Calculated properties

crystal & symmetry & method & result \\
\hline
Sn4ZnO5 & R-3m & PBEsol & ρ 7.118 g/cm³; mean distance to the closest neighbouring atom 2.413 Å; a 3.352 Å; c-axis lattice parameter 44.61 Å; Sn-site bond length averaged over the 6 nearest neighbours 2.502 Å \\
ordered InP0.5As0.5 & Pca21, no. 29 & PET-MAD-S 1.6 (machine-learned potential) & lowest optical phonon frequency at Γ (imaginary shown as negative) 54.14 cm⁻¹ \\